First-principles data

According to PBEsol, SbNO in Cc, monoclinic (ε_biax = +1% in the (001) plane, all other strains zero) has a static dielectric constant ε0 of 8.0.
At the r2SCAN level, ordered AlP0.6As0.4 in C2, monoclinic shows a static dielectric constant ε0 of 9.8.
According to SOGGA11, ordered Al0.5In0.5N in P-4m2, tetragonal (+1% uniaxial strain parallel to [100]) (remark: doubtful) has a static dielectric constant ε0 of 10.9.
At the r2SCAN level, NaAgMgSnS4 in I-4, tetragonal shows a static dielectric constant ε0 of 7.1.